DFT results

With PBEsol, we obtain for Ca2TiMnO6 (P4/mmm) (remark: not the ground state; doubtful: it includes the strain energy of another functional's geometry) a formation energy of -2.8 eV/atom. Calculations on YH2F (P4/mmm) with PET-MAD-S 1.6 (machine-learned potential) yield a formation energy of -1.7 eV/atom. With r2SCAN, we obtain for NiFe2 (No. 225) a formation energy of 0.4 eV/atom. Calculations on Ca2SbPSe6 (Fm-3m) with SevenNet-0 (machine-learned potential) yield a formation energy of -0.6 eV/atom. With rSCAN, we obtain for ReW3 (No. 123) a formation energy of 0.0 eV/atom. Calculations on NbTaLiNaO6 (No. 146) with LDA yield a formation energy of -3.0 eV/atom. With MS2, we obtain for PbGe2SiTe5 (No. 156) (remark: doubtful: it includes the strain energy of another functional's geometry) a formation energy of 0.0 eV/atom. Calculations on zinc-blende SiGe with LAK (remark: doubtful: it includes the strain energy of another functional's geometry) yield a formation energy of 0.0 eV/atom. Calculations on PbGe3 (No. 156) with PBE+D3(BJ) yield a formation energy of 0.2 eV/atom. With r²SCAN+D3(BJ), we obtain for Sc2ZnSiO6 (No. 87) a formation energy of -2.9 eV/atom. Calculations on W4S3Te5 (P3m1) with rVV10 yield a formation energy of -0.3 eV/atom. With r2SCAN, we obtain for Al2AsN (No. 115) a formation energy of -0.7 eV/atom.